Computed values

HISS run on LaYIrGa (Amm2), (010) surface, 8.3 Å film finished: electronic density of states near the Fermi level (within about 0.2 eV) = 0.627 states/eV per atom
r²SCAN run on NiCu5Al4 (Cm), (010) face, film thickness 6.1 Å (remark: doubtful) finished: electronic density of states near the Fermi level (within about 0.2 eV) = 0.484 states/eV per atom
LDA run on orthorhombic PtSi, (001) face, film thickness 8.9 Å finished: electronic density of states near the Fermi level (within about 0.2 eV) = 0.385 states/eV per atom
HSE run on ScAg8Zn2, film, in (110) orientation,, ~8 Å thick, indexed on the ordered crystal's axes, outermost Ag replaced by Cu finished: electronic density of states near the Fermi level (within about 0.2 eV) = 0.363 states/eV per atom
r²SCAN run on FeCo2Ni (R3m), (11-20) surface, 3.7 Å film finished: electronic density of states near the Fermi level (within about 0.2 eV) = 0.830 states/eV per atom, degree of spin polarisation around EF = -65.10 %, maximum spin magnetic moment on a single atom = 3.206 Bohr magnetons
rVV10 run on PtV2Se6 (C2/m) finished: electronic density of states near the Fermi level (within about 0.2 eV) = 0.462 states/eV per atom, degree of spin polarisation around EF = 49.66 %, maximum spin magnetic moment on a single atom = 1.155 Bohr magnetons
GGA-PBEsol run on CaIrB (C2/m), (100) face, film thickness 10.5 Å finished: electronic density of states near the Fermi level (within about 0.2 eV) = 0.328 states/eV per atom
GGA-PBEsol run on W7Ag (Cmmm), (100) face, film thickness 4.7 Å finished: electronic density of states near the Fermi level (within about 0.2 eV) = 0.772 states/eV per atom
GGA-PBEsol run on SrRu2SiP (I4mm) finished: electronic density of states near the Fermi level (within about 0.2 eV) = 0.449 states/eV per atom, G_VRH = 75.98 GPa, Hill-averaged Young's modulus = 180.0 GPa, C11 = 248.7 GPa, C12 = 98.22 GPa, C13 = 47.41 GPa
LDA run on Mg3PdAu (Cmcm), (010) surface, 7.9 Å film (remark: doubtful) finished: electronic density of states near the Fermi level (within about 0.2 eV) = 0.293 states/eV per atom
r²SCAN run on fcc Co, (111) face, film thickness 8.0 Å finished: electronic density of states near the Fermi level (within about 0.2 eV) = 0.739 states/eV per atom, degree of spin polarisation around EF = -65.66 %, maximum spin magnetic moment on a single atom = 1.956 Bohr magnetons, local orbital moment on the most magnetic species = 0.076 Bohr magnetons
HSE run on WTiSiGe3 (C2), (100) face, film thickness 6.3 Å finished: electronic density of states near the Fermi level (within about 0.2 eV) = 0.481 states/eV per atom